DFT results

Formula  Space group  System  Theory  Remark  Result
α-cristobalite SiO2(101) with 4.9 single silanols per nm²  -  band of the O-H stretch of OH bonded to Si (one mode per cell) at the reacting site after the step O-H* + SiH3(NiPr2) → O-SiH3* + HNiPr2, 1.6 nm² cell  PBEsol  such values missed their lab check in r2SCAN+rVV10; the product may have lower forms  harmonic wavenumber 3554 cm-1
GaAs  F-43m  Si on Ga's site at the As core of the 90° Shockley partial, Burgers vector 1/6⟨112⟩, line along ⟨110⟩, glide plane (111), core structure: glide set, with the double-period reconstruction, one defect per 16.0 Å of line  HSE06 on r²SCAN geometries  the same calculation in r2SCAN missed its lab check in Si; includes the potential of a charged line, which depends on the cell  binding energy to the dislocation (positive if they attract, Fermi level 0.25 eV above the valence band) 0.04 eV; binding energy to the dislocation (positive if they attract, Fermi level 1.11 eV above the valence band) 1.40 eV